Calculated properties

Ca2Ir2Zn3Al (Cm); r²SCAN; nearest neighbours (Ir–Al): 2.48 Å; nearest neighbours (Ir–Zn): 2.54 Å; nearest neighbours (Ca–Ir): 2.90 Å
FrBi2S4 (P-1); r2SCAN+rVV10; nearest neighbours (S–S): 2.08 Å; nearest neighbours (Bi–S): 2.56 Å; nearest neighbours (Fr–S): 3.52 Å
Nb2FeCoIr2Zn2 (P-4m2); r²SCAN; nearest neighbours (Co–Zn): 2.64 Å; nearest neighbours (Ir–Zn): 2.64 Å; nearest neighbours (Nb–Fe): 2.64 Å; nearest neighbours (Nb–Ir): 2.64 Å
tetragonal Ir₃NiZn₄ (#139); r²SCAN; nearest neighbours (Ir–Zn): 2.56 Å; nearest neighbours (Ni–Zn): 2.56 Å